Simulation summary

- Ti2LaBa3O9 (space group P-3m1, No. 164): r²SCAN nearest neighbours (Ti–O) 1.87 Å, nearest neighbours (La–O) 2.35 Å, nearest neighbours (Ba–O) 2.79 Å
- BiIr2Ti2Sb (space group Pm, No. 6): r²SCAN mean Bader basin volume (Ti) 11.0 Å³, mean Bader basin volume (Ir) 25.1 Å³, mean Bader basin volume (Bi) 24.5 Å³, mean Bader basin volume (Sb) 22.5 Å³
- Cu2BaTe2 (space group I4/mmm, No. 139): r2SCAN+rVV10 quadrupole coupling size (Cu) 0.424 MHz, highest NQR line (Cu) 0.212 MHz, field gradient Vzz (Te) 0.85 ×10²¹ V/m², field gradient's asymmetry (Te) 0.00
- Cu3Pt4Mg (space group Pmma, No. 51): r²SCAN volume 13.9 Å³/atom
- Pt2ZnO6 (space group P-31m, No. 162): r²SCAN field gradient Vzz (Zn) 0.46 ×10²¹ V/m², field gradient's asymmetry (Zn) 0.00, quadrupole coupling size (Zn) 1.36 MHz, highest NQR line (Zn) 0.408 MHz, field gradient Vzz (O) -10.0 ×10²¹ V/m², field gradient's asymmetry (O) 0.30
- ν-SmBO3: r²SCAN mean Bader charge (Sm) 2.28 e, mean Bader charge (B) 2.41 e, mean Bader charge (O) -1.56 e
- Rh2LaBa3O9 (space group P-3m1, No. 164): HSE sizes of the largest moments within atomic spheres (Rh) 0.88 μB, sizes of the largest moments within atomic spheres (O) 0.22 μB
- RuMnYSi2 (space group I-4m2, No. 119): r²SCAN log moment slope with log volume 0.93, hydrostatic bulk modulus 143 GPa
- Y2GdAs3 (space group P-3m1, No. 164): r²SCAN magnetisation 0.54 T, spin polarisation at Fermi level 24 %
- GaNbO4 (space group C2/m): GW (G₀W₀@r2SCAN) calculated least direct gap 5.94 eV, quasiparticle weight at valence top 0.76, quasiparticle weight at conduction bottom 0.79, calculated band gap with spin-orbit coupling 5.73 eV, calculated least direct gap with spin-orbit coupling 5.94 eV
- MnCuNaTe3 (space group P2_1/m, No. 11): r2SCAN+rVV10 states at Fermi level with spin-orbit coupling 0.35 per eV per atom
- CuPb2Cl6 (space group P2_1/c, No. 14): r2SCAN+U+rVV10 mean spins with what they induce (Cu) 1 μB
- Hf5CoAs3 (space group Pnma): r²SCAN magnetic moment 0.00 μB/atom
- Mg4Ca3Ge4 (space group Immm, No. 71): r²SCAN (remark: metallic, and in good metals electrons carry most of the heat) bulk over shear modulus 1.27, longitudinal sound speed 5.61 km/s, transverse sound speed 3.48 km/s, mean sound speed 3.83 km/s, Debye temperature 405 K, minimum lattice thermal conductivity 0.88 W/(m K)
- YAsO (space group Imm2, No. 44): r²SCAN colour CIELAB (L*) 76, colour CIELAB (a*) -5, colour CIELAB (b*) 8, colour CIELAB (C*) 9
- Ba3Pd4In4 (space group Immm): r²SCAN field gradient Vzz (In) -7.97 ×10²¹ V/m², field gradient's asymmetry (In) 0.14, quadrupole coupling size (In) 149 MHz, highest NQR line (In) 24.7 MHz
- Sr2Au9Bi (space group R-3m): r²SCAN plasma frequency 3.60 eV, rms Fermi velocity 7.09 ×10⁵ m/s, resistivity times mean free path 27.6 ×10⁻¹⁶ Ω m², lowest plasma frequency 3.18 eV, highest plasma frequency 4.33 eV, resistivity times mean free path along best axis 20.0 ×10⁻¹⁶ Ω m²
- AlSc3C4 (space group Immm, No. 71): r²SCAN mean Bader basin volume (Sc) 9.7 Å³, mean Bader basin volume (Al) 7.7 Å³, mean Bader basin volume (C) 13.9 Å³
- CaNbO4 (space group P-1): r2SCAN shifted to the HSE06 gap onset of direct absorption at 1 per μm 4.75 eV, calculated onset above band gap 0.06 eV, onset of direct absorption at 10 per μm 4.94 eV, direct absorption at 589 nm 0.00 per μm, efficiency of an ideal solar cell 0.5 μm thick by direct absorption 0.0 %
- BiIrMg (space group F-43m, No. 216): r²SCAN bulk modulus 94 GPa
- RbAgSe4 (space group P212121): r2SCAN+rVV10 shifted to the HSE06 gap refractive index at long wavelengths 2.64, electronic permittivity 6.99, refractive index at 589 nm 3.37, birefringence at long wavelengths 0.367, birefringence at 589 nm 0.862, onset of direct absorption at 1 per μm 1.98 eV
- Co7P4 (space group P-6m2, No. 187): r²SCAN density 7.46 g/cm³
- C10H30N4NiO6 (space group P-1, No. 2): r2SCAN+rVV10 bulk over shear modulus 2.65, longitudinal sound speed 3.89 km/s, transverse sound speed 1.95 km/s, mean sound speed 2.19 km/s, Debye temperature 329 K, minimum lattice thermal conductivity 1.1 W/(m K)
- Sr3Ga2Sb4 (space group C2/c): r2SCAN+rVV10 energy above hull 37 meV/atom, cohesive energy 3.40 eV/atom, density 5.08 g/cm³, formation energy with spin-orbit coupling -0.838 eV/atom
- Zn6AuAg5 (space group Cmmm, No. 65): r²SCAN states at Fermi level with spin-orbit coupling 0.23 per eV per atom
- Ba2PtIrO6 (space group C2/m), 193Ir Mössbauer spectrum: r²SCAN isomer shift against Ir metal (Ir) 0.21 mm/s
- Ga2Te5 (space group I4/m, No. 87): r2SCAN+rVV10 bulk over shear modulus 1.13, longitudinal sound speed 2.96 km/s, transverse sound speed 1.88 km/s, mean sound speed 2.07 km/s, Debye temperature 195 K, minimum lattice thermal conductivity 0.38 W/(m K)
- Ni5CeB2 (space group Immm, No. 71): r²SCAN mean Bader charge (Ce) 1.47 e, mean Bader charge (Ni) -0.13 e, mean Bader charge (B) -0.42 e
- AlGaMgO4 (space group Imma, No. 74): r2SCAN with spin–orbit coupling valence spin splitting 0.00 meV, valence spin splitting coefficient α 0.00 eV Å, conduction spin splitting 0.00 meV, conduction spin splitting coefficient α 0.00 eV Å
- RbCaInCl4 (space group I4mm): r²SCAN r2SCAN gap without the coupling 3.91 eV
- AgMgBr3 (space group P-31m): r2SCAN+rVV10 field gradient Vzz (Ag) 15.9 ×10²¹ V/m², field gradient's asymmetry (Ag) 0.00, field gradient Vzz (Mg) 0.033 ×10²¹ V/m², field gradient's asymmetry (Mg) 0.00, quadrupole coupling size (Mg) 0.159 MHz, highest NQR line (Mg) 0.048 MHz
- Bi3Sr5F (space group I4/mcm, No. 140): r2SCAN+rVV10 energy above hull 0.0 meV/atom, cohesive energy 3.70 eV/atom, density 5.94 g/cm³, formation energy with spin-orbit coupling -1.653 eV/atom